With r2SCAN+rVV10 with HSE06 band edges, we obtain for Tm on Zn's site in ZnSiSb2 (space group I-42d) (remark: 4f levels left out) a transition level below conduction band (+1/0) of 0.49 eV.
Calculations on titanium on the aluminum site (Ti$_{Al}$) in aluminium nitride (space group F-43m) with DD-RSH-CAM (remark: further charges may be stable) yield a transition level below conduction band (+1/0) of 1.41 eV.
With r2SCAN with HSE06 band edges, we obtain for promethium on the barium site (Pm$_{Ba}$) in Ba$_5$V$_3$O$_{12}$F apatite (site 4f at 1/3 2/3 0.0) (remark: further charges may be stable; 4f levels left out) a transition level below conduction band (+1/0) of 0.82 eV.
With HSE06 hybrid DFT, we obtain for boron on the silicon site (B$_{Si}$) in zinc-blende Ge$_{0.5}$Si$_{0.5}$ a transition level below conduction band (0/-1) of 1.07 eV.